First-principles data

According to r2SCAN, the (11-20) surface of La3Bi2Te (P-3m1) (6.9 Å film) has a WF of 3.16 eV.
At the HSE03 level, the (010) ordered In0.5Ga1.5NAs surface (Cm) (7.2 Å film) (remark: doubtful: it includes the strain energy of another functional's geometry) shows a specific surface energy of -0.18 J m-2.
According to MVS, the (10-10) Ni5Pd surface (P-3m1) (8.8 Å film) has a total magnetic moment per atom of 0.71 μB/atom.
At the PBEsol level, a substitutional selenium impurity at the chlorine site in Cl2MgO8 (P2_1/c) (1 in 8) (remark: doubtful: the cell isn't fully relaxed) shows a total magnetic moment per cell of 1 μ_B and a maximum atom-resolved spin moment of 0.453 μ_B.
At the r2SCAN level, the (100) surface of BaInP (Pnma) (11.4 Å film) shows an avg. NN distance rNN of 2.718 Å, an extent of the slab's atomic coordinates along the surface normal of 9.786 Å and a shortest interatomic distance of 2.480 Å.
At the r2SCAN level, the (100) Au2Si2Yb surface (I4/mmm) (6.4 Å film) shows a calculated E_gap of 0.00 eV.
According to MS0, a substitutional lead impurity at the aluminum site in AlAs3B2 (I-4m2) (1 in 9) (remark: doubtful: it includes the strain energy of another functional's geometry) has an energy of substitution of 3.39 eV.
According to WC, CoSn4 (P4/nbm) has a near-Fermi-level density of states (DOS, window half-width ≈ 0.2 eV) of 0.436 states/eV per atom.